Task: estimate the DFT-r2SCAN result for orthorhombic FeMn2Zn (Pmm2, #25).
Answer: formation energy 0.00 eV per atom

Task: estimate the DFT-r2SCAN result for rhombohedral Li2NpO6Pa (R-3, #148).
Answer: other spins edge below the valence band top 1.84 eV and other spins edge above the conduction band bottom 0.48 eV

Task: estimate the r²SCAN+rVV10 result for rhombohedral C37H18Cl12O6P2 (R3, #146).
Answer: mean Bader basin volume (C) 10.2 Å³, mean Bader basin volume (H) 6.6 Å³, mean Bader basin volume (P) 4.5 Å³, mean Bader basin volume (O) 13.7 Å³ and mean Bader basin volume (Cl) 30.1 Å³

Q: What does DFT-r2SCAN give for Y5Ni2Ge (I4/mcm)?
A: The resistivity times mean free path along worst axis is 26.8 ×10⁻¹⁶ Ω m².

Q: What does DFT-r2SCAN give for tetragonal F8HgNa5 (I-4, #82)?
A: The energy above hull is 46 meV/atom, the cohesive energy is 3.38 eV/atom, the density is 4.63 g/cm³ and the formation energy with spin-orbit coupling is -2.461 eV/atom.

Q: What does r²SCAN+U give for rhombohedral Cl8KNpZn2 (R-3, #148)?
A: The electrons per atom (filled shells, K 3p) is 6.0, the band centre from the valence band top (filled shells, K 3p) is -13.08 eV, the electrons per atom (filled shells, Zn 3d) is 10, the band centre from the valence band top (filled shells, Zn 3d) is -6.26 eV, the electrons per atom (filled shells, Np 6d) is 1.6 and the electrons per atom (filled shells, Np 5f) is 4.2.

Q: What does DFT-r2SCAN give for monoclinic Au2InMn (P2/m, #10)?
A: The magnetisation is 0.69 T and the spin polarisation at Fermi level is -6 %.

Task: estimate the DFT-r2SCAN result for cubic MgRhRuTa (F-43m, #216).
Answer: formation energy -0.58 eV per atom

Task: estimate the DFT-r2SCAN result for tetragonal Al3InLa2Pt4 (P-4m2, #115).
Answer: width of hyperbolic range 0.00 eV and mean interband ε2 from 800 to 2500 nm 37

Task: estimate the r²SCAN+rVV10 result for orthorhombic Br3ClCs2Pb (Immm, #71).
Answer: volume 42.0 Å³ per atom

Task: estimate the r²SCAN+rVV10 result for triclinic CsK2O (P-1, #2) (remark: metallic, and in good metals electrons carry most of the heat).
Answer: bulk over shear modulus 2.68, longitudinal sound speed 2.01 km/s, transverse sound speed 1.00 km/s, mean sound speed 1.13 km/s, Debye temperature 96 K and minimum lattice thermal conductivity 0.18 W/(m K)

Q: What does r²SCAN+rVV10 give for hexagonal As2CuK4Rb (P63/mmc, #194)?
A: The nearest neighbours (Cu–As) is 2.31 Å, the nearest neighbours (K–As) is 3.27 Å and the nearest neighbours (Rb–Cu) is 3.31 Å.

Q: What does DFT-r2SCAN give for orthorhombic Ca3Ga11 (Immm, #71)?
A: The mean Bader basin volume (Ca) is 14.1 Å³ and the mean Bader basin volume (Ga) is 21.1 Å³.

Task: estimate the DFT-r2SCAN result for Y2Cu3Si (Fmmm).
Answer: electrons per atom (filled shells, Y 4d) 2.2, band centre from the Fermi level (filled shells, Y 4d) -2.39 eV, electrons per atom (filled shells, Cu 3d) 9.7, band centre from the Fermi level (filled shells, Cu 3d) -3.29 eV, electrons per atom (filled shells, Si 3p) 3.4 and band centre from the Fermi level (filled shells, Si 3p) -2.69 eV

Task: estimate the DFT-r2SCAN result for tetragonal AgRh2Y3 (P4/mmm, #123).
Answer: bulk modulus 95 GPa

Task: estimate the r²SCAN+rVV10 shifted to the HSE06 gap result for BiRuO5 (P1).
Answer: calculated onset above band gap 0.15 eV, onset of direct absorption at 10 per μm 1.28 eV and efficiency of an ideal solar cell 0.5 μm thick by direct absorption 27.9 %